Computed values

When a dilute Pt solute in Pd2Si in P-62m is calculated with r2SCAN meta-GGA (remark: it replaces Pd), the change of volume is 0.7 Å³ per solute atom.
When a dilute Ba solute in ZrCoGa in P-62m is calculated with r2SCAN meta-GGA (remark: it replaces Zr), the change of volume is 14.8 Å³ per solute atom.